Simulation summary

the reaction CHC* → CH* + C* on Al/Sc-terminated Al3Sc(111) precovered with 13.8 N per nm² (1.16 nm² surface supercell) was studied in optB88-vdW//rev-vdW-DF2 (remark: the same calculation in rev-vdW-DF2 missed its lab check on clean surfaces' barriers; the surface itself rearranges; the layer rearranges into a higher form than its reference, and a lower one may exist; an adsorbed state may be short-lived; an adsorbed atom has sunk below the surface; the layer has a lower arrangement that the search missed; the barrier may be too high, as the path starts above the reactants' lowest state; counts from the reactant's rearranged layer; the top may be too high, as its layer is in a higher form than the reactant's; the layer is metastable), where its reverse barrier referenced to the products adsorbed separately equals 2.66 eV.
Within optB88-vdW//rev-vdW-DF2, Rh(111) with adsorbed cyclo-C(CH)CHCHCHCH (remark: the same calculation in rev-vdW-DF2 missed its lab check) is found to have a reaction energy of formation from gaseous CH4 and gaseous H2 of 5.29 eV.
the reaction Ru(CH3)Cp(CO)2(g) + CH3CH2OH(g) → Ru(s) + CpH(g) + CH3CHO(g) + 2 CO(g) + CH4(g) was studied in optB88-vdW//rev-vdW-DF2 (remark: this method missed its lab check, putting depositions too far uphill), where its reaction energy (electronic) equals 1.77 eV, its ΔG_rxn (200 °C, each gas at 1 bar) equals -0.57 eV, its ΔG_rxn (300 °C, each gas at 1 bar) equals -1.00 eV and its ΔG_rxn (400 °C, each gas at 1 bar) equals -1.42 eV.
SiBr2I2 adsorbed on Si-terminated C54-TiSi2(111) was studied in rev-vdW-DF2, where its shortest I–Ti bond length between adsorbate and surface equals 3.08 Å, its adsorbate Br–Si bond length equals 2.23 Å and its longest intra-adsorbate Si-I bond length equals 2.55 Å.
An In atom (with a share of the trapped electrons; neighbours O at 2.23, 2.26, 2.33 and 2.43 Å; nearest metal Zn at 2.97 Å; 3.5 Å from the defect) at interstitial H (charge -1; as a hydroxyl; nearest metals Zn at 2.5 Å, Zn at 2.6 Å, In at 2.7 Å, Ga at 3.0 Å and Zn at 3.0 Å) in amorphous In-Ga-Zn oxide (In:Ga:Zn = 1:3:6) was studied in HSE06 on r2SCAN geometries (remark: such values missed their lab check, which had only other elements; a learned potential made the glass; it may ionize in a larger cell; metals trap two of the electrons, and in HSE06 such forms are almost never as stable as charge +1; includes a lasting rearrangement of the glass), where its ¹¹⁵In NQCC (C_Q) equals -262 MHz and its ηQ equals 0.48.
Within HSE06 on r2SCAN geometries, a Ga atom (neighbours O at 1.82, 1.91 and 1.96 Å; nearest metal Ga at 3.10 Å; 2.02 Å from the defect) with the most spin in its sphere at an O vacancy holding one H (charge 0; as H on metal; the missing O was bonded to 3 Ga; nearest metals Ga at 1.8 Å, Ga at 2.0 Å, Ga at 2.1 Å, Ga at 3.2 Å and Ga at 3.4 Å) in amorphous Ga-Zn mixed oxide with a molar Ga-to-Zn ratio of 5:1 (remark: a learned potential made the glass; it may ionize in a larger cell; this form is never the stable one in HSE06) is found to have a s-channel spin population in the atom's projector augmented-wave sphere of 0.239 electrons, a p-projected spin density integrated over the atomic PAW sphere of 0.117 electrons and a d-projected spin population within the atomic PAW sphere of -0.001 electrons.
Within ωB97M-V//PBE0-D3(BJ), the gas-phase reaction SiH3(NiPr2) + NH3 → SiH3(NH2) + HNiPr2 (remark: not checked against measurements) is found to have a ΔH(298 K) of reaction of -6.1 kJ mol⁻¹, a G(products) − G(reactants) at 298 K and 1 bar of -14 kJ mol⁻¹, a G(products) − G(reactants) at 500 K and 1 bar of -20 kJ mol⁻¹ and a G(products) − G(reactants) at 700 K and 1 bar of -26 kJ mol⁻¹.
Within PBEsol, an Al vacancy (VAl) in LiAl3 [Pm-3m] (remark: not checked against measurements; its lowest form is Li vacancy plus Li on Al's site) is found to have an association energy (Li vacancy and Li on Al's site, energy cost of separating the pair) of -0.01 eV.
the gas-phase reaction LaCp3(OH2) → LaCp3 + H2O was studied in a collision-limit estimate on ωB97M-V//PBE0-D3(BJ) (remark: not checked against measurements), where its log₁₀ of the upper-bound high-pressure-limit rate coefficient in s⁻¹ at 200 °C equals 9.8, its log₁₀ of the upper-bound high-pressure-limit rate coefficient in s⁻¹ at 300 °C equals 10.8 and its log₁₀ of the upper-bound high-pressure-limit rate coefficient in s⁻¹ at 400 °C equals 11.5.
Within ωB97M(2)//PBE0-D3(BJ), the gas-phase reaction MoCl5(SH) → MoCl5 + SH (remark: not checked against measurements) is found to have a bond dissociation enthalpy (BDE) at 298 K of 91.5 kJ mol⁻¹.
Within rev-vdW-DF2, an ordered monolayer of the phosphonic acid C12H27O3P (R-PO(OH)2 → RPO3H* + H*, R = dodecyl, H* on a surface anion) on clean monoclinic HfO2(-111) (2.29 × 10¹⁴ molecules/cm², 1 per cell) (remark: protons moved, so the layer isn't quite the equation's product) is found to have a number of gauche defects in the tails of 0 per cell, an average number of bonds to the surface of 3 per molecule and a mean bonding distance between oxygen in the molecule and hafnium in the surface of 2.17 Å.
Within harmonic transition-state theory on optB88-vdW//rev-vdW-DF2, the formation of iPr-amd* and SiI3* from SiI3N(C(CH3)(NCH(CH3)2))(CH(CH3)2)* on the NiSi2(111) surface terminated by Si atoms (iPr-amd: N,N'-diisopropylacetamidinate) (remark: the same calculation in rev-vdW-DF2 missed its lab check on barriers; a lower, chelated state may have been missed) is found to have a log₁₀ of the forward rate constant kf (s⁻¹) at 200 °C of -4.2, a log₁₀ of the forward rate constant kf (s⁻¹) at 300 °C of -1.3 and a log₁₀ of the forward rate constant kf (s⁻¹) at 400 °C of 0.7.
a P4mm PbTiO3(001) slab between two RuO2-terminated SrRuO3(001) electrodes held at the same potential (21 cation planes with PbO outermost, SrRuO3 (Pm-3m perovskite) strained to the film's in-plane cell, sharp-interface monodomain model) was studied in TASK on r2SCAN+rVV10 geometries (remark: the same calculation in HSE06 missed its lab check; carriers spilled into the film in r2SCAN+rVV10, so barriers and fields reflect a pinned band edge, not the interface), where its Schottky barrier for electrons ΦBn (P away from the contact) equals 1.65 eV, its Schottky barrier for electrons ΦBn (P toward the contact) equals 0.05 eV, its Schottky barrier for holes ΦBp (P away from the contact) equals 0.86 eV and its hole Schottky barrier height with polarization pointing toward the interface equals 2.46 eV.
The reaction O-H* + Si(nPr)Cl3 → O-SiCl3* + C3H8 (first ligand exchange) on amorphous SiO2 surface with an OH density of 4.1 nm⁻² (surface cell area 1.45 nm²) was studied in rev-vdW-DF2//r2SCAN+rVV10 (remark: r2SCAN+rVV10 missed its lab check on barriers; one patch of a glass that a learned potential made), where its barrier height referenced to the adsorbed state equals 2.06 eV, its apparent activation energy (TS relative to the separated reactants) equals 1.31 eV, its Ea,rev (from adsorbed products) equals 2.89 eV and its overall activation energy, largest rise from any state to a later one, with desorption included equals 2.06 eV.
Within HSE06, Cu at an interstitial site (Cu_{i}) in In4AsP3 [P-43m] (ordered alloy, elemental reference states for all atomic chemical potentials) (remark: a lower state may be missing; not checked against measurements) is found to have a defect formation energy with EF halfway between the VBM and CBM of 0.70 eV, a stable charge state q at midgap EF of 1 e and a defect formation energy of the +1 charge state for EF at the valence band edge of 0.13 eV.
the third intermediate in the aqueous oxidation of the Ge-Si bond of Ge(SiH3)(OH)2-SiH3 (a cluster model of SiGe) by HO2⁻ (3 further explicit waters, etchant at 1 mol/L, multistep oxidation; at this point: with the bond broken and nothing in its place) was studied in ωB97M-V/SMD//B3LYP-D4, where its central Ge atomic charge (IAO) equals 0.36 e and its IAO charge on the leaving Si equals 1.01 e.
Within DD-PBE0, O interstitial in amorphous In-Ga-Zn-O (In:Ga:Zn = 2:3:1) (at a site where it rests at charge 0 as a peroxide ion, with O bonded to Ga at 1.95 Å, In at 2.11 Å, and O bonded to Ga at 2.09 Å, In at 2.17 Å, In at 2.27 Å) (remark: a learned potential made the glass; not checked against measurements, and a related check on crystals missed; a single hole may be bound too weakly; one site in one model; a lower form of another sort isn't counted) is found to have an effective U of the defect of -1.30 eV.
Within ωB97M-V//ωB97X-D3(BJ), the gas-phase dissociation SiCl2I2⁺ → SiClI2 + Cl⁺ (remark: not checked against measurements) is found to have a ΔE of dissociation at 0 K of 8.01 eV.
the reactant complex of the gas-phase reaction HfCp2Cl2 + Si(OH)2(OSiH3)2 → Hf(OSi(OH)(OSiH3)2)CpCl2 + CpH (singlet; second reactant: a molecular model of a geminal silanol; surface modeled: silica) was studied in PBE0-D3(BJ)//ωB97X-D3(BJ) (remark: not checked against measurements), where its H_rel (298 K, separated reactants as zero) equals -43.1 kJ mol⁻¹.
Within r2SCAN+rVV10, tetragonal (P42/nmc) ZrO2 with Dy on 12.5% of the cation sites and compensating vacancies on 3.12% of the O sites (stress-free, one quasi-random Zr28Dy4O62 cell) (remark: this method missed its lab check) is found to have a tr(ε^S)/3 (static, relative) of 35.3, a smallest principal static relative permittivity, strain-clamped of 27.9, a second-largest principal static permittivity at constant strain of 35.9 and a highest principal static relative permittivity at constant strain of 42.1.
Within rev-vdW-DF2//r2SCAN+rVV10, the reaction [C2H5O]* + Hf(NMe2)4 → NMe2* + [C2H5O]Hf(NMe2)3 (Hf(NMe2)4 = tetrakis(dimethylamido)hafnium) at a full inhibitor layer of ethanol (bound by EtOH → C2H5O* + ½ H2; 5.4 per nm²), less one molecule per cell, on clean (0001) facet of Co (1.47 nm² surface unit cell) (remark: not checked against measurements; the reference layer relaxed to a lower form) is found to have a reaction energy between isolated reactants and isolated products of -0.17 eV.
Zn(iPr-amd) adsorbed on Cu(111) (iPr-amd: N,N'-diisopropylacetamidinate) was studied in rev-vdW-DF2 (remark: this method missed its lab check), where its formation energy taking Zn(s), CH4(g), NH3(g) and H2(g) as the reference states equals 5.65 eV.
Within ωB97M(2)//PBE0-D3(BJ), the gas-phase reaction VFCl3 → VCl3 + F is found to have a bond dissociation enthalpy (BDE) at 298 K of 452.9 kJ mol⁻¹.
D024 Pd3Zr [P6_3/mmc] (relaxed using the r2SCAN functional) was studied in r2SCAN + SOC + Boltzmann transport with a constant mean free path (remark: not checked against measurements), where its transverse ordinary magnetoresistance Δρ/ρ0 (three-axis mean, B × mean free path = 100 T·nm) equals 0.79 %, its transverse ordinary magnetoresistance Δρ/ρ0 (three-axis mean, B × mean free path = 1000 T·nm) equals 33 %, its longitudinal orbital MR (three-axis average, field × mean free path = 100 T nm) equals 0.15 % and its longitudinal orbital MR (three-axis average, field × mean free path = 1000 T nm) equals 4.3 %.
Al on Si's site next to a vacancy of C in 4H-SiC [P63mc] (4H polytype, charge -2, spin 1/2, on the hexagonal site of Si and the quasi-cubic site of C, about Cs symmetry) was studied in DD-PBE0 on HSE06 geometries, where its spin population summed over all Al atoms equals 0.10 electrons, its spin population summed over all C atoms equals 0.30 electrons and its spin population summed over all Si atoms equals 0.60 electrons.
Within harmonic transition-state theory on optB88-vdW//rev-vdW-DF2, the reaction HCOOH* → HCO* + OH* on Ni(111) (remark: the same calculation in rev-vdW-DF2 missed its lab check on barriers) is found to have a log₁₀ of the forward rate constant kf (s⁻¹) at 200 °C of 5.0, a log₁₀ of the forward rate constant kf (s⁻¹) at 300 °C of 6.2, a log₁₀ of the forward rate constant kf (s⁻¹) at 400 °C of 7.1, a log₁₀(k_−1/s⁻¹), reverse step, per site with θ = 1 for each reacting adsorbate, T = 300 °C of 4.7 and a base-10 logarithm of the reactive sticking coefficient at 300 °C of -4.2.
Within r2SCAN+rVV10 on r2SCAN geometries, an extra Mg atom in amorphous SiO2 of low density (charge 0, mean over cells' lowest sites) (remark: not checked against measurements; the glass is a bond-switching model) is found to have a dissolution energy relative to bulk Mg of 0.25 eV and a solution energy relative to a free magnesium atom of -1.57 eV.
CH3I on Al/Rh-terminated RhAl(110) was studied in rev-vdW-DF2 (remark: this method missed its lab check on binding energies), where its harmonic Gibbs free energy of adsorption at 10 Pa and 200 °C equals 0.21 eV, its harmonic Gibbs free energy of adsorption at 10 Pa and 300 °C equals 0.43 eV and its harmonic Gibbs free energy of adsorption at 10 Pa and 400 °C equals 0.65 eV.
An O atom (bonded to 4 In; 2.99 Å from the defect) at an O vacancy holding one H (charge -1; as H on metal; the missing O was bonded to 3 In; nearest metals In at 2.1 Å, In at 2.2 Å, In at 2.4 Å, Ga at 2.9 Å and In at 3.5 Å) in a-In–Ga–Zn–O with cation ratio In:Ga:Zn = 10:1:1 was studied in r2SCAN (remark: not checked against measurements; a learned potential made the glass; it may ionize in a larger cell; metals trap two of the electrons, and in HSE06 such forms are almost never as stable as charge +1; includes a lasting rearrangement of the glass; without the cell's charged background, about 0.2 eV higher per unit of positive charge; with the core hole its sign may differ), where its initial-state ΔBE(O 1s) vs. the O mean in the defect-free film equals 0.23 eV and its change in the atom's initial-state O 1s binding energy on introducing the defect equals 0.10 eV.
an isolated Mo adatom at an Zn-alloyed close-packed step edge on Mo(110) (Zn in alternate edge sites) was studied in transition-state theory on RPBE with r2SCAN+rVV10's prefactor (remark: the same calculation in r2SCAN+rVV10 missed its lab check on barriers; the adatom is metastable, as it's lower once it enters or rearranges the surface; the added element's arrangement is assumed), where its on-terrace surface-diffusion hopping rate per path at 25 °C equals 410 s⁻¹, its on-terrace surface-diffusion hopping rate per path at 100 °C equals 36000 s⁻¹, its on-terrace surface-diffusion hopping rate per path at 250 °C equals 5.9e+06 s⁻¹ and its on-terrace surface-diffusion hopping rate per path at 400 °C equals 1e+08 s⁻¹.
wurtzite GaN co-doped with Ca (8.33% of cation sites) and Ge (8.33% of cation sites) (stress-free, Ga40Ca4Ge4N48 SQS supercell, one configuration) was studied in PBEsol (remark: the same calculation in r2SCAN+rVV10 missed its lab check), where its ε∞,⊥ equals 6.04 and its ε∞ (E ∥ c) equals 6.21.
a free-standing (100)-oriented anatase TiO2 film (I41/amd, 8 cation layers thick) ((2×1) cell, 7 H2O(ads)/72 Å² on each side) was studied in r2SCAN+rVV10 (remark: not checked against measurements), where its mean bond distance from surface OH to its 2 neighbouring cations equals 2.00 Å, its average Bader charge on surface OH groups coordinated to 2 metal atoms equals -0.61 e, its avg. Bader charge of surface H2O (no cation bonds) equals 0.01 e, its mean H2O–cation bond distance for surface H2O with 1 cation neighbour equals 2.20 Å and its avg. H2O Bader charge (at the surface, bound to 1 cation) equals 0.02 e.